First-principles data

According to derived from DFT (r²SCAN), ZnGe2(NH3)2(CH3)2SeS3 (P1) has a band gap of the r2SCAN run from which G0W0 starts of 2.43 eV.
According to r2SCAN, AgGaGe2As4 (I-4) has a density of 5.49 g/cm³, an energy above competing phases of 58 meV/atom, a cohesive energy of 3.21 eV/atom and a states at Fermi level of 0.01 per eV per atom.
According to r2SCAN, cubic Al<sub>2</sub>BeO<sub>4</sub> (Fd-3m, No. 227) has a bulk modulus of 228 GPa. In the lab, Al2BeO4 (Pnma) shows a bulk modulus of 242 GPa.
At the PBEsol against the same mixture relaxed again level, AgNOF4 (P21/c) (compare: mixture) shows an energy in PBEsol above the mixture of its competing phases of -36 meV per atom.
According to r2SCAN, orthorhombic FeGeSiY (Cmcm, No. 63) has a formation energy of -0.5 eV per atom.
According to HSE06, SrFeN (Cmcm) has a theoretical band gap of 0.7 eV.
At the r²SCAN+rVV10 level, orthorhombic Bi<sub>2</sub>Cu<sub>2</sub>O<sub>5</sub> (Pbcm, No. 57) shows a volume of 14 Å³ per atom.
According to r2SCAN, orthorhombic HfO<sub>6</sub>Ti<sub>2</sub> (Fddd, No. 70) has a formation energy of -3.4 eV per atom.
At the r2SCAN level, hexagonal F<sub>3</sub>Fe (P6/mmm, No. 191) shows a magnetisation with spins free to turn of 0.00 T and a lead of the lowest order, collinear or not, over parallel spins of 179 meV per magnetic atom.
At the r2SCAN level, hexagonal Ag<sub>3</sub>KP (P6<sub>3</sub>/mmc, No. 194) shows a volume of 23 Å³ per atom.
At the r2SCAN level, tetragonal NiPd<sub>2</sub> (I4/mmm, No. 139) shows a bulk modulus of 188 GPa.
According to r²SCAN+U+rVV10, triclinic Cl<sub>5</sub>IrNi (P-1, No. 2) has a density of 5.02 g/cm³ and an energy above competing phases of 127 meV/atom.